Simulation summary

We ran r2SCAN meta-GGA on Cr2NiIr (P4/mmm) and found that its unscreened Drude plasma frequency ħω_p is 5.24 eV, its smallest principal value of unscreened ħω_p is 4.99 eV, its lowest bulk plasmon energy is 11.89 eV, its opaque-surface solar absorptance α$_{sol}$ is 36 %, its luminous transmittance T$_{lum}$ for a 10 nm thin film is 9 % and its spectral width of the hyperbolic regime is 0.00 eV.

We ran r2SCAN meta-GGA on Zr$_6$NbRh$_2$ (C2/m) and found that its unscreened Drude plasma frequency ħω_p is 2.93 eV, its smallest principal value of unscreened ħω_p is 2.70 eV, its lowest bulk plasmon energy is 17.17 eV, its LSPR quality factor −ε′/ε″ (λ = 633 nm) is 0.18, its opaque-surface solar absorptance α$_{sol}$ is 37 % and its luminous transmittance T$_{lum}$ for a 10 nm thin film is 20 %.

We ran r2SCAN meta-GGA on YAu (Cmcm) and found that its unscreened Drude plasma frequency ħω_p is 3.82 eV, its smallest principal value of unscreened ħω_p is 3.48 eV, its lowest bulk plasmon energy is 12.59 eV, its LSPR quality factor −ε′/ε″ (λ = 633 nm) is 0.71, its opaque-surface solar absorptance α$_{sol}$ is 37 % and its luminous transmittance T$_{lum}$ for a 10 nm thin film is 37 %.

We ran r²SCAN+rVV10 on SnBi (C2/m) and found that its unscreened Drude plasma frequency ħω_p is 8.65 eV, its smallest principal value of unscreened ħω_p is 8.21 eV, its lowest bulk plasmon energy is 14.03 eV, its LSPR quality factor −ε′/ε″ (λ = 633 nm) is 2.0, its opaque-surface solar absorptance α$_{sol}$ is 13 % and its luminous transmittance T$_{lum}$ for a 10 nm thin film is 18 %.

We ran r2SCAN meta-GGA on AgAu$_2$Bi (P4/mmm) and found that its unscreened Drude plasma frequency ħω_p is 6.34 eV, its smallest principal value of unscreened ħω_p is 5.84 eV, its lowest bulk plasmon energy is 9.90 eV, its LSPR quality factor −ε′/ε″ (λ = 633 nm) is 0.45, its opaque-surface solar absorptance α$_{sol}$ is 31 % and its luminous transmittance T$_{lum}$ for a 10 nm thin film is 21 %.

When MgCo$_2$Sn$_4$ (R$\bar{3}$m) is calculated with r2SCAN meta-GGA, the unscreened Drude plasma frequency ħω_p is 4.63 eV, the smallest principal value of unscreened ħω_p is 2.44 eV, the lowest bulk plasmon energy is 14.97 eV, the opaque-surface solar absorptance α$_{sol}$ is 44 %, the luminous transmittance T$_{lum}$ for a 10 nm thin film is 29 % and the spectral width of the hyperbolic regime is 0.00 eV.

We ran r2SCAN meta-GGA on V$_2$MoZn (P4/mmm) and found that its unscreened Drude plasma frequency ħω_p is 2.91 eV, its smallest principal value of unscreened ħω_p is 2.60 eV, its lowest bulk plasmon energy is 14.13 eV, its opaque-surface solar absorptance α$_{sol}$ is 39 %, its luminous transmittance T$_{lum}$ for a 10 nm thin film is 14 % and its spectral width of the hyperbolic regime is 0.00 eV.

We ran r2SCAN meta-GGA on Au3Sn2 (Fdd2) and found that its unscreened Drude plasma frequency ħω_p is 5.33 eV, its smallest principal value of unscreened ħω_p is 4.82 eV, its lowest bulk plasmon energy is 11.47 eV, its LSPR quality factor −ε′/ε″ (λ = 633 nm) is 0.88, its opaque-surface solar absorptance α$_{sol}$ is 22 % and its luminous transmittance T$_{lum}$ for a 10 nm thin film is 17 %.

We ran r2SCAN meta-GGA on V$_2$RhPd$_2$ (I4/mmm) and found that its unscreened Drude plasma frequency ħω_p is 4.10 eV, its smallest principal value of unscreened ħω_p is 2.42 eV, its lowest bulk plasmon energy is 10.04 eV, its LSPR quality factor −ε′/ε″ (λ = 633 nm) is 0.17, its opaque-surface solar absorptance α$_{sol}$ is 34 % and its luminous transmittance T$_{lum}$ for a 10 nm thin film is 13 %.

We ran r²SCAN+rVV10 on NiRhTe$_4$ (C2/m) and found that its unscreened Drude plasma frequency ħω_p is 4.21 eV, its smallest principal value of unscreened ħω_p is 3.34 eV, its lowest bulk plasmon energy is 18.62 eV, its LSPR quality factor −ε′/ε″ (λ = 633 nm) is 0.24, its opaque-surface solar absorptance α$_{sol}$ is 39 % and its luminous transmittance T$_{lum}$ for a 10 nm thin film is 23 %.

When ScMg5Ga6 (Immm) is calculated with r2SCAN meta-GGA, the unscreened Drude plasma frequency ħω_p is 6.28 eV, the smallest principal value of unscreened ħω_p is 6.09 eV, the lowest bulk plasmon energy is 13.52 eV, the LSPR quality factor −ε′/ε″ (λ = 633 nm) is 0.96, the opaque-surface solar absorptance α$_{sol}$ is 24 % and the luminous transmittance T$_{lum}$ for a 10 nm thin film is 19 %.

We ran r2SCAN meta-GGA on ScCoRuP2 (I-4m2) and found that its unscreened Drude plasma frequency ħω_p is 4.21 eV, its smallest principal value of unscreened ħω_p is 3.65 eV, its lowest bulk plasmon energy is 21.69 eV, its opaque-surface solar absorptance α$_{sol}$ is 46 %, its luminous transmittance T$_{lum}$ for a 10 nm thin film is 28 % and its spectral width of the hyperbolic regime is 0.00 eV.

We ran r2SCAN meta-GGA on NaAg$_2$Cd$_4$ (I4/mmm) and found that its unscreened Drude plasma frequency ħω_p is 6.35 eV, its smallest principal value of unscreened ħω_p is 5.71 eV, its lowest bulk plasmon energy is 7.73 eV, its LSPR quality factor −ε′/ε″ (λ = 633 nm) is 1.6, its opaque-surface solar absorptance α$_{sol}$ is 20 % and its luminous transmittance T$_{lum}$ for a 10 nm thin film is 28 %.

When Pd5Cu3 (Cmmm) is calculated with r2SCAN meta-GGA, the unscreened Drude plasma frequency ħω_p is 5.79 eV, the smallest principal value of unscreened ħω_p is 5.58 eV, the LSPR quality factor −ε′/ε″ (λ = 633 nm) is 0.68, the opaque-surface solar absorptance α$_{sol}$ is 30 %, the luminous transmittance T$_{lum}$ for a 10 nm thin film is 26 % and the spectral width of the hyperbolic regime is 0.00 eV.

When BaIr$_2$Si$_2$ (Fddd) is calculated with r2SCAN meta-GGA, the unscreened Drude plasma frequency ħω_p is 2.80 eV, the smallest principal value of unscreened ħω_p is 2.73 eV, the lowest bulk plasmon energy is 12.83 eV, the opaque-surface solar absorptance α$_{sol}$ is 54 %, the luminous transmittance T$_{lum}$ for a 10 nm thin film is 39 % and the spectral width of the hyperbolic regime is 0.00 eV.

When eta-Ti$_3$Cu$_3$O is calculated with r2SCAN meta-GGA, the unscreened Drude plasma frequency ħω_p is 2.67 eV, the LSPR quality factor −ε′/ε″ (λ = 633 nm) is 0.12, the opaque-surface solar absorptance α$_{sol}$ is 41 %, the luminous transmittance T$_{lum}$ for a 10 nm thin film is 26 % and the ⟨ε$_2$^inter⟩ (800–2500 nm) is 45.

We ran r2SCAN meta-GGA on BaNi$_4$Sb$_{12}$ (Im$\bar{3}$) and found that its unscreened Drude plasma frequency ħω_p is 3.90 eV, its lowest bulk plasmon energy is 14.80 eV, its opaque-surface solar absorptance α$_{sol}$ is 39 %, its luminous transmittance T$_{lum}$ for a 10 nm thin film is 18 % and its ⟨ε$_2$^inter⟩ (800–2500 nm) is 36.

We ran r2SCAN meta-GGA on Ba3Zn4 (Cmcm) and found that its unscreened Drude plasma frequency ħω_p is 2.41 eV, its smallest principal value of unscreened ħω_p is 2.16 eV, its lowest bulk plasmon energy is 9.34 eV, its LSPR quality factor −ε′/ε″ (λ = 633 nm) is 0.67, its opaque-surface solar absorptance α$_{sol}$ is 38 % and its luminous transmittance T$_{lum}$ for a 10 nm thin film is 38 %.

We ran r2SCAN meta-GGA on Ta$_3$C$_2$ (P$\bar{3}$m1) and found that its unscreened Drude plasma frequency ħω_p is 4.41 eV, its smallest principal value of unscreened ħω_p is 3.86 eV, its lowest bulk plasmon energy is 22.93 eV, its opaque-surface solar absorptance α$_{sol}$ is 44 %, its luminous transmittance T$_{lum}$ for a 10 nm thin film is 23 % and its spectral width of the hyperbolic regime is 0.00 eV.

When Dy5Ni2Sb (I4/mcm) is calculated with r2SCAN meta-GGA, the unscreened Drude plasma frequency ħω_p is 2.14 eV, the smallest principal value of unscreened ħω_p is 2.09 eV, the lowest bulk plasmon energy is 13.94 eV, the LSPR quality factor −ε′/ε″ (λ = 633 nm) is 0.13, the opaque-surface solar absorptance α$_{sol}$ is 44 % and the luminous transmittance T$_{lum}$ for a 10 nm thin film is 31 %.

When Mg$_3$Rh$_2$ZnIn$_3$ (P$\bar{6}$2m) is calculated with r2SCAN meta-GGA, the unscreened Drude plasma frequency ħω_p is 4.93 eV, the smallest principal value of unscreened ħω_p is 4.74 eV, the lowest bulk plasmon energy is 12.57 eV, the LSPR quality factor −ε′/ε″ (λ = 633 nm) is 0.58, the opaque-surface solar absorptance α$_{sol}$ is 31 % and the luminous transmittance T$_{lum}$ for a 10 nm thin film is 28 %.

We ran r2SCAN meta-GGA on YPtGa$_4$ (Cmcm) and found that its unscreened Drude plasma frequency ħω_p is 4.84 eV, its smallest principal value of unscreened ħω_p is 3.86 eV, its lowest bulk plasmon energy is 14.69 eV, its LSPR quality factor −ε′/ε″ (λ = 633 nm) is 0.11, its opaque-surface solar absorptance α$_{sol}$ is 36 % and its luminous transmittance T$_{lum}$ for a 10 nm thin film is 16 %.

We ran r2SCAN meta-GGA on Zr$_5$InBi$_3$ (P6$_3$/mcm) and found that its unscreened Drude plasma frequency ħω_p is 2.23 eV, its smallest principal value of unscreened ħω_p is 2.16 eV, its lowest bulk plasmon energy is 16.37 eV, its LSPR quality factor −ε′/ε″ (λ = 633 nm) is 0.09, its opaque-surface solar absorptance α$_{sol}$ is 44 % and its luminous transmittance T$_{lum}$ for a 10 nm thin film is 27 %.

We ran r2SCAN meta-GGA on Zr$_4$AgIn$_3$ (I4/mmm) and found that its unscreened Drude plasma frequency ħω_p is 3.96 eV, its smallest principal value of unscreened ħω_p is 2.81 eV, its lowest bulk plasmon energy is 13.91 eV, its opaque-surface solar absorptance α$_{sol}$ is 45 %, its luminous transmittance T$_{lum}$ for a 10 nm thin film is 31 % and its spectral width of the hyperbolic regime is 0.00 eV.

When Zr$_2$IrSi (Amm2) is calculated with r2SCAN meta-GGA, the unscreened Drude plasma frequency ħω_p is 3.86 eV, the smallest principal value of unscreened ħω_p is 3.34 eV, the lowest bulk plasmon energy is 16.62 eV, the LSPR quality factor −ε′/ε″ (λ = 633 nm) is 0.12, the opaque-surface solar absorptance α$_{sol}$ is 41 % and the luminous transmittance T$_{lum}$ for a 10 nm thin film is 19 %.

When ZrVMo (Imma) is calculated with r2SCAN meta-GGA, the unscreened Drude plasma frequency ħω_p is 4.21 eV, the smallest principal value of unscreened ħω_p is 3.57 eV, the lowest bulk plasmon energy is 10.33 eV, the LSPR quality factor −ε′/ε″ (λ = 633 nm) is 0.05, the opaque-surface solar absorptance α$_{sol}$ is 36 % and the luminous transmittance T$_{lum}$ for a 10 nm thin film is 12 %.

We ran r²SCAN+rVV10 on beta-CuSe and found that its unscreened Drude plasma frequency ħω_p is 3.43 eV, its smallest principal value of unscreened ħω_p is 3.20 eV, its lowest bulk plasmon energy is 18.16 eV, its LSPR quality factor −ε′/ε″ (λ = 633 nm) is 0.39, its opaque-surface solar absorptance α$_{sol}$ is 49 % and its luminous transmittance T$_{lum}$ for a 10 nm thin film is 53 %.

When NaAlSi (P4/nmm) is calculated with r2SCAN meta-GGA, the unscreened Drude plasma frequency ħω_p is 1.65 eV, the smallest principal value of unscreened ħω_p is 0.26 eV, the lowest bulk plasmon energy is 13.72 eV, the opaque-surface solar absorptance α$_{sol}$ is 61 %, the luminous transmittance T$_{lum}$ for a 10 nm thin film is 37 % and the spectral width of the hyperbolic regime is 0.13 eV.

When Zr$_8$Rh$_3$Ag (P4/mmm) is calculated with r2SCAN meta-GGA, the unscreened Drude plasma frequency ħω_p is 3.43 eV, the smallest principal value of unscreened ħω_p is 2.14 eV, the lowest bulk plasmon energy is 12.73 eV, the opaque-surface solar absorptance α$_{sol}$ is 39 %, the luminous transmittance T$_{lum}$ for a 10 nm thin film is 17 % and the spectral width of the hyperbolic regime is 0.00 eV.

We ran r2SCAN meta-GGA on V$_2$CuAl (P2$_1$/m) and found that its unscreened Drude plasma frequency ħω_p is 4.33 eV, its smallest principal value of unscreened ħω_p is 3.01 eV, its lowest bulk plasmon energy is 16.86 eV, its opaque-surface solar absorptance α$_{sol}$ is 40 %, its luminous transmittance T$_{lum}$ for a 10 nm thin film is 17 % and its spectral width of the hyperbolic regime is 0.00 eV.

We ran r2SCAN meta-GGA on NiRh$_4$Pd (P4/mmm) and found that its unscreened Drude plasma frequency ħω_p is 6.52 eV, its smallest principal value of unscreened ħω_p is 5.72 eV, its lowest bulk plasmon energy is 8.58 eV, its LSPR quality factor −ε′/ε″ (λ = 633 nm) is 0.97, its opaque-surface solar absorptance α$_{sol}$ is 20 % and its luminous transmittance T$_{lum}$ for a 10 nm thin film is 13 %.

We ran r2SCAN meta-GGA on Pt$_2$Cu$_3$Zn (P2$_1$/m) and found that its unscreened Drude plasma frequency ħω_p is 5.91 eV, its smallest principal value of unscreened ħω_p is 5.64 eV, its LSPR quality factor −ε′/ε″ (λ = 633 nm) is 0.62, its opaque-surface solar absorptance α$_{sol}$ is 32 %, its luminous transmittance T$_{lum}$ for a 10 nm thin film is 29 % and its spectral width of the hyperbolic regime is 0.00 eV.